Simulation summary

* NH$_{3}$* + Cl* → NH$_{2}$* + HCl* on Si-terminated NiSi$_{2}$(111): harmonic transition-state theory on RPBE//rev-vdW-DF2 (remark: a lower minimum lies just before the saddle) log10 of the forward rate constant in s⁻¹ at 200 °C, per site at unit coverages 5.7, log10 of the forward rate constant in s⁻¹ at 300 °C, per site at unit coverages 7.3, log10 of the forward rate constant in s⁻¹ at 400 °C, per site at unit coverages 8.4
* gas-phase dissociative ionization e⁻ + SnMe3(acac) → SnMe3 + acac⁺ (rearranged) + 2 e⁻, acac: acetylacetonato: B2GP-PLYP-D3(BJ)//ωB97X-D3(BJ) (remark: not checked against measurements) thermochemical threshold E$_{th}$(0 K) 11.70 eV
* [B(C$_{2}$H$_{4}$NO$_{2}$)(OH)$_{2}$] in aqueous solution, tetrahedral, singlet, ligand bound by 1 amine N and 1 carboxyl O; ligand, in any protonation state: glycinate: B3LYP-D4/C-PCM with 12 explicit outer waters mean B–O_carboxyl distance 1.521 Å, B–N(ligand amine) distance (mean) 1.616 Å, average B–O(hydroxide) bond length 1.435 Å, number of hydrogen bonds accepted from the solute by outer-shell water molecules 3, number of H-bonds accepted from outer-shell waters 5
* the gas-phase dissociative electron attachment e⁻ + EtCOOH → C2H5 + HOCO⁻, parent molecule: propionic acid: CCSD(T)//ωB97X-D3(BJ) (remark: not checked against measurements) thermochemical threshold E$_{th}$(0 K) 2.51 eV
* cubic diamond (C), substitutional Te atom (Te$_\text{C}$), charge state -1, 1 unpaired electron, off-center Te, free-carrier scattering neglected, defect concentration 1×10²⁰ cm⁻³: PBEsol (partly with r²SCAN force constants) + T-matrix and Boltzmann transport (remark: the same calculation in r2SCAN missed its lab check on dopants that give free carriers; leaves out scattering by the defect's spin or reorientation; from a small supercell, whose images affect the defect strongly) average phonon-defect scattering rate at 4 THz due to the mass difference only 8.4 ns⁻¹, average phonon-defect scattering rate at 6 THz due to the mass difference only 210 ns⁻¹, average phonon-defect scattering rate at 8 THz due to the mass difference only 690 ns⁻¹, average phonon-defect scattering rate at 12 THz due to the mass difference only 92 ns⁻¹, average phonon-defect scattering rate at 16 THz due to the mass difference only 58 ns⁻¹, average phonon-defect scattering rate at 24 THz due to the mass difference only 80 ns⁻¹
* LuZnSn$_{2}$ (P4/nmm, no. 129), cell and coordinates from the r²SCAN meta-GGA: HSE06 + Boltzmann transport with a constant mean free path (remark: not checked against measurements) orbital MR (B ⊥ I, Bλ = 100 T nm, three-axis average) 3.2 %, orbital MR (B ⊥ I, Bλ = 1000 T nm, three-axis average) 69 %, orbital magnetoresistance with field parallel to current (average of three axes, B times mean free path = 100 T nm) 2.0 %, orbital magnetoresistance with field parallel to current (average of three axes, B times mean free path = 1000 T nm) 38 %
* one F atom on free-standing monolayer h-BN with a four-atom hole (one N and its three neighbours) whose 6 rim atoms are replaced by O: transition-state theory on rev-vdW-DF2 on r²SCAN+rVV10 geometries (remark: not checked against measurements; rough, by a factor of ten or more; no tunnelling) log10 of the hopping rate in 1/s over the barrier through the sheet, from the landing position at 25 °C -19.8, log10 of the hopping rate in 1/s over the barrier through the sheet, from the landing position at 400 °C -1.2
* gaseous SnFI2⁺, singlet, cation of: fluorodiiodotin: ωB97X-D3(BJ) Sn–F distance 1.873 Å, distance from central Sn to ligand I 2.529 Å, F–Sn–I valence angle 113 deg, ∠I–Sn–I 133 deg
* homogeneous gas-phase protolytic reaction between WCl$_{6}$ and CH$_{3}$OH producing W(CH$_{3}$O)Cl$_{5}$ and HCl: ωB97X-D3(BJ) interatomic distance R(W-O) of the newly created bond in the first product 1.81 Å, Mayer's bond order for the new tungsten-oxygen bond in the first-listed product 1.31, partial atomic charge (Hirshfeld) on W in product 1 0.62 e, new H–Cl bond length in the second product 1.28 Å, Mayer bond order of the new H-Cl bond in the second product 0.99
* gaseous c-C4F8⁻, doublet, anion of: octafluorocyclobutane: ωB97X-D3(BJ) C–F bond length 1.403 Å, carbon–carbon bond length 1.500 Å
* one Sn atom on free-standing pristine monolayer 1H-NbS2: rev-vdW-DF2 (remark: the same calculation in r2SCAN+rVV10 missed its lab check) depth of the deepest binding site below the free-atom energy (positive if bound) 4.25 eV, penetration transition-state energy vs. free atom 1.12 eV, formation energy at the most stable site, referenced to bulk Sn -0.96 eV, relative energy of the pass-through transition state (zero: Sn atom in its bulk) 4.41 eV
* InGaZnO4 (P2/m), F on O's site next to Li on Zn's site, Ga and Zn ordered in rows, charge +2, spin 1, on the O site with 3 In and 1 Zn at a mean 2.12 Å, about C1 symmetry, nucleus: Li with 4 O at 1.87 to 2.11 Å and 1 F at 2.04 Å, part of the defect, 1.96 Å from the atom with the most spin: HSE06 A(⁷Li) principal value (smallest in magnitude) 0.29 MHz, intermediate-magnitude principal value of the ⁷Li hyperfine tensor -3.60 MHz, largest-magnitude principal value of the ⁷Li hyperfine tensor -5.00 MHz
* SiO$_{2}$ layer on the (110) surface of silicon, Si atom (bonded to 4 Si at 2.35 to 2.37 Å; 3.3 Å from the defect's centre; 4.6 Å into the Si from the interface) at interstitial H (charge +1; 1.4 Å into the Si from the interface) in a stack: PBEsol ΔSCF on HSE06 geometries (remark: atoms' shifts narrowly missed their lab check; one small model of the interface; the frozen core made Si's shifts 12% too large in test molecules) Si 2p CLS vs. the same atom with the defect absent 0.39 eV, Si 2p ΔBE, initial-state part (with defect minus without, same atom) 0.39 eV, Si 2p chemical shift due to final-state effects, relative to the same atom in the defect-free system 0.00 eV
* WC-type TaN, cell and coordinates from the r²SCAN meta-GGA: r²SCAN + SOC + Boltzmann transport with a constant mean free path (remark: not checked against measurements; its Fermi surface is small, so slight doping could change this greatly) orbital MR (B ⊥ I, Bλ = 100 T nm, three-axis average) 3.7 %, orbital MR (B ⊥ I, Bλ = 1000 T nm, three-axis average) 160 %, orbital magnetoresistance with field parallel to current (average of three axes, B times mean free path = 100 T nm) 0.39 %, orbital magnetoresistance with field parallel to current (average of three axes, B times mean free path = 1000 T nm) 5.8 %
* monoclinic HfO$_{2}$ (P2$_{1}$/c, no. 14), interstitial Ir atom (Ir$_\text{i}$), N↑ − N↓ equivalent to 1 μB at q = 0 and 0 μB at q = -1, higher-lying local minimum at q = 0: r²SCAN (remark: one charge is never the lowest (negative U); this method missed its lab check) E(0/-) - E$_{VBM}$ 2.58 eV, E$_{CBM}$ - E(0/-) 2.01 eV
* gas-phase reaction CH3CH2OH + SiH(NH2)3 → H2 + Si(NH2)3(OCH2CH3), second reactant: a molecular model of a hydride on nitride; surface modeled: silicon nitride: PBE0-D3(BJ)//ωB97X-D3(BJ) (remark: not checked against measurements) enthalpy of reaction at 298 K -104.3 kJ mol⁻¹
* Ge, O–vacancy complex (O$_\text{i}$–V$_\text{Ge}$), at the measured lattice, charge -1, spin 1/2, about Cs symmetry, nucleus: Ge with 4 Ge at 2.45 to 2.48 Å, 6.5 Å from the atom with the most spin: PBEsol on HSE06 geometries (remark: probably depends on the cell's size; sensitive to the k-mesh) ∫(ρ↑ − ρ↓) dV over the atom's Voronoi cell 0.011 electrons
* clean (110)-oriented NiAl surface, surface Ni atom (bonded to 6 Al and 4 Ni, and to Si of the adsorbate; 0.1 Å below the adsorbate-free surface's top heavy atom) beside intact adsorbed SiH3, coverage 1.08 × 10¹⁴ cm⁻²: RPBE ΔSCF on r²SCAN+rVV10 geometries (remark: its lab check passed, but had no case like this) Ni 2p3/2 core-electron binding energy (CEBE) from E$_{F}$ on a scale anchored to one measured line 853.10 eV, ΔE$_{B}$(Ni 2p3/2) relative to the substrate line 0.22 eV
* OH-terminated SiO$_{2}$(101) (α-cristobalite, single silanols, 4.9 OH nm⁻²), etch step (*O)2(*S)SiF + HF(g) + HF(g) → (*O)2SiF2 + *SH + HF(g) (HF breaking the Si-S back bond, with a second HF as the proton's relay; S in place of one of the site's O neighbours), cell area 1.63 nm²: rev-vdW-DF2//r²SCAN+rVV10 (remark: r2SCAN+rVV10 missed its lab check on barriers) forward barrier from the adsorbed state 1.26 eV, transition state energy E$_{TS}$ referenced to the free reactants 0.21 eV, reverse barrier height measured from the adsorbed product state 0.42 eV
* Ir (Fm-3m), open step along [11-2] on the (111) surface, unreconstructed, one layer high, from the vicinal (354) surface with terraces 10.8 Å wide: LDA on rescaled PBEsol geometries (remark: the same calculation in r2SCAN+rVV10 missed its lab check) step energy per repeat unit along the edge 1456 meV, step formation energy β per unit length 310.8 meV/Å
* t-ZrO$_{2}$:Gd (P42/nmc) with 12.5% Gd on the cation sublattice and 3.12% charge-compensating V_O on the O sublattice, fully relaxed, single Zr$_{28}$Gd$_{4}$O$_{62}$ SQS: r²SCAN (remark: not checked against measurements; the tetragonal cell is distorted, and is tetragonal only on average; the cell is held, and may deform if free) mean high-frequency relative permittivity 4.94
* silicon-doped InAs (F-43m) with a dopant concentration of 5.6×10²⁰ atoms/cm³ (3.12% of the indium replaced), ordered doping with neutral centers, lattice parameters constrained to undoped r2SCAN+rVV10 values, excluding spin-orbit coupling: LAK on r²SCAN geometries (remark: not checked against measurements) ΔE$_{VBM}$ (doped minus undoped, host cores aligned) -0.052 eV, retained spectral weight at the valence band maximum (VBM) 97 %, atom-projected weight of Si at the valence band edge E$_{V}$ 0.3 %, change in CBM energy due to doping, with the host atom cores as reference -0.134 eV, conduction-band-edge spectral weight after doping 94 %, CBM weight on Si 2.6 %
* SrTiO$_{3}$ (perovskite, 8 f.u. cell, 3 La in place of Sr, 3 Al in place of Ti), monodomain at 0 K and constant strain, one unstressed quasi-random configuration, SG P1, pseudocubic lattice parameters a ≤ b ≤ c: LDA (remark: the same calculation in r2SCAN+rVV10 missed its lab check; omits the quantum motion that keeps real SrTiO3 non-polar) large-signal permittivity along b over ±1 MV/cm 84.4, ΔP$_{b}$ at 1 MV/cm (stiffer polarity) 7.27 μC cm⁻², stored energy density ∫E dP from 0 to 1 MV/cm along b, on the stiffer side of the P–E curve 3.38 J/cm³, ΔP$_{b}$ from 0 to 1 MV/cm (E ∥ b, softer sense) 7.50 μC cm⁻², energy-storage density W at E = 1 MV/cm (E ∥ b, softer polarity) 3.51 J/cm³
* amorphous Al$_{2}$O$_{3}$ surface with an OH density of 7.2 nm⁻², reaction O-H* + MoO2Br2 → O-MoOBr2(OH)*, at a gas pressure of 10 Pa, in a 1.11 nm² simulation cell: transition-state theory on rev-vdW-DF2//r²SCAN+rVV10 (remark: this method missed its lab check on sticking probabilities; includes a surface proton's move; one patch of a glass that a learned potential made; the product can fall back, so it assumes a further step that takes 1 s; the slab has a lower form; with estimated vibrations) log10(r$_{net}$ / s⁻¹) per site at 150 °C, competing reactions neglected -6.3, log10(r$_{net}$ / s⁻¹) per site at 250 °C, competing reactions neglected -6.9, log10(r$_{net}$ / s⁻¹) per site at 350 °C, competing reactions neglected -8.1, log10(r$_{net}$ / s⁻¹) per site at 450 °C, competing reactions neglected -8.9
* Ti(NH$_{2}$)Cl$_{4}$/TiN(100) with mixed N/Ti termination: rev-vdW-DF2 (remark: this method missed its lab check) formation energy relative to Ti(s), HCl(g), NH$_{3}$(g) and H$_{2}$(g) -8.96 eV
* initially bare CoSi2(111), ending in a Si-Co-Si trilayer, after adsorbing 16.4 F per nm², removal of one surface atom as CoF3(g), 1.10 nm² cell: RPBE//r²SCAN+rVV10 (remark: not checked against measurements; a rebuilt layer, which a real surface needn't reach; an upper bound; r2SCAN+rVV10's magnetism here may be an artefact) minimum removal energy over the sites sampled, any ligands coming from the surface 4.50 eV
* wurtzite GaN with Zn on 16.7% of the cation sites and Si on 16.7% of the cation sites, (0001) film at 0% biaxial strain, one quasi-random Ga32Zn8Si8N48 cell, single domain: r²SCAN (remark: not checked against measurements) elastic constant C$_{11}$ 353 GPa, elastic constant C$_{12}$ 131 GPa, elastic constant C$_{13}$ 98 GPa, elastic constant C$_{33}$ 389 GPa, elastic constant C$_{44}$ 96 GPa
* isolated chromium adatom on an unsupported 2H-MoSe$_{2}$ monolayer: r²SCAN+rVV10 (remark: not checked against measurements) E$_{form}$ (neutral, bcc Cr reference) 2.59 eV
* surface reaction COH_ads → OH_ads + C$_{ads}$ at the Co/Si-terminated (100) surface of CoSi: harmonic transition-state theory on RPBE//rev-vdW-DF2 (remark: the surface itself rearranges) log10 of the reverse rate constant in s⁻¹ at 300 °C, per site at unit coverages 1.2
* a-In–Ga–Zn–O with cation ratio In:Ga:Zn = 3:2:1, In atom (bonded to 6 O at 2.10 to 2.30 Å), quenched sample no. 2, free of defects: r²SCAN (remark: such values missed their lab check, which had only other elements; a learned potential made the glass) nuclear quadrupole interaction constant C_Q(¹¹⁵In) 251 MHz, electric-field-gradient (EFG) asymmetry η 0.72
* YRu$_{2}$Si$_{2}$ (I4/mmm, no. 139), cell and coordinates from the r²SCAN meta-GGA: LAK + Boltzmann transport with a constant relaxation time (remark: the same calculation in r2SCAN missed its lab check on Hall coefficients for a constant mean free path) ordinary R$_{H}$ at 295 K (H ∥ a, low-field limit, negative if electron-like) 2.34 ×10⁻¹⁰ m³/C, low-field ordinary R$_{H}$ (295 K, H ∥ c) 1.41 ×10⁻¹⁰ m³/C, orientation-averaged normal Hall coefficient at 295 K (low field, negative for n-type conduction) 2.03 ×10⁻¹⁰ m³/C
* HNMe2 adsorbed on β-Si3N4(0001) with 6.0 OH and 6.0 NH per nm², not dissociated, surface concentration 0.67E14 cm-2: r²SCAN+rVV10 (remark: the surface is metastable, as it has a lower form) Q$_{Bader}$(adsorbate), net 0.11 e, adsorption-induced vacuum level shift -0.64 eV